Calculated properties

Crystal  Symmetry  System  Theory  Remark  Formation energy with Fermi level in mid gap [eV]
α-SnSe  Pnma  Br on Se's site, in the growth that favours it most  r2SCAN+rVV10 with HSE06 band edges  further charges may be stable  0.24
tin hexaselenohypodiphosphate  P21/c, #14  F-on-Se substitution, Wyckoff site 4e at 0.1, 0.19, 0.94, growth conditions giving the lowest defect formation energy  r2SCAN+rVV10 with HSE06 band edges  further charges may be stable  0.80